Task: estimate the PBEsol result for Hg<sub>4</sub>S<sub>2</sub>SeTe in Cm.
Answer: shortest interatomic distance 2.525 Å

Task: estimate the PBE result for MnCoSeTe in P3m1 (remark: doubtful).
Answer: shortest interatomic distance 2.585 Å

Task: estimate the PBE result for TaWSi<sub>4</sub> in C2/m.
Answer: shortest interatomic distance 2.641 Å

Task: estimate the PBE result for Cu<sub>2</sub>InAlO<sub>4</sub> in C2/m.
Answer: shortest interatomic distance 1.864 Å

Q: What does PBEsol give for In2O3 in C2/c?
A: The shortest interatomic distance is 2.059 Å.

Task: estimate the PBE result for H-LaBO3 in P21/m.
Answer: shortest interatomic distance 1.381 Å

Q: What does PBEsol give for HfZrS4 in P21/m?
A: The shortest interatomic distance is 2.514 Å.

Q: What does PBEsol give for zabuyelite (Li2CO3) in C2/c?
A: The shortest interatomic distance is 1.281 Å.

Task: estimate the PBE result for Fe<sub>3</sub>Ni<sub>4</sub> in C2/m.
Answer: shortest interatomic distance 2.482 Å

Q: What does PBEsol give for ZrTiSiGe in P2<sub>1</sub>/m?
A: The shortest interatomic distance is 2.404 Å.

Q: What does PBE give for CoNiSi<sub>2</sub> in P2<sub>1</sub>?
A: The shortest interatomic distance is 2.319 Å.

Task: estimate the r2SCAN result for the (001) surface of rock salt lithium hydride (film thickness 4.0 Å) (remark: doubtful).
Answer: shortest interatomic distance 1.946 Å

Task: estimate the LDA result for PtNiSiGe in P2<sub>1</sub>.
Answer: shortest interatomic distance 2.313 Å

Task: estimate the r2SCAN result for ScInN<sub>2</sub> in C2/m.
Answer: shortest interatomic distance 2.241 Å

Task: estimate the LDA result for HfZrO<sub>4</sub> (HZO) in Pc.
Answer: shortest interatomic distance 2.022 Å

Task: estimate the PBE result for In<sub>2</sub>GaAlN<sub>4</sub> in Cm.
Answer: shortest interatomic distance 1.889 Å

Task: estimate the PBEsol result for NbWGe<sub>2</sub>Si<sub>2</sub> in Cm.
Answer: shortest interatomic distance 2.644 Å

Q: What does PBEsol give for Zn<sub>2</sub>Te<sub>3</sub>O<sub>8</sub> in C2/c?
A: The shortest interatomic distance is 1.901 Å.

Task: estimate the PBEsol result for WMoSi<sub>4</sub> in C2/m.
Answer: shortest interatomic distance 2.588 Å

Task: estimate the PBEsol result for PtNi<sub>4</sub> in C2/m.
Answer: shortest interatomic distance 2.436 Å

Task: estimate the LDA result for monoclinic gallium oxide.
Answer: shortest interatomic distance 1.825 Å

Q: What does PBEsol give for SnGe2O6 in C2/c?
A: The shortest interatomic distance is 1.753 Å.

Q: What does PBEsol give for baddeleyite-type titanium dioxide?
A: The shortest interatomic distance is 1.868 Å.

Task: estimate the PBEsol result for CuMgS<sub>2</sub> in C2/m.
Answer: shortest interatomic distance 2.299 Å

Task: estimate the LDA result for TaMnGe<sub>4</sub> in C2/m.
Answer: shortest interatomic distance 2.566 Å

Q: What does PBEsol give for Ga<sub>3</sub>AlSb<sub>4</sub> in Cm?
A: The shortest interatomic distance is 2.643 Å.

Task: estimate the r2SCAN result for AgPt3Au2 in C2.
Answer: shortest interatomic distance 2.748 Å

Task: estimate the LDA result for ZrTiO<sub>4</sub> (zirconium titanate) in Pc.
Answer: shortest interatomic distance 1.823 Å

Q: What does PBEsol give for YNbO4 in P21?
A: The shortest interatomic distance is 1.922 Å.

Task: estimate the PBE result for the (001) surface of simple cubic germanium (film thickness 16.3 Å).
Answer: shortest interatomic distance 2.623 Å

Task: estimate the PBEsol result for Ru3Co in C2/m.
Answer: shortest interatomic distance 2.538 Å

Task: estimate the PBEsol result for Tl<sub>2</sub>BiSbSe<sub>4</sub> in C2/m.
Answer: shortest interatomic distance 2.883 Å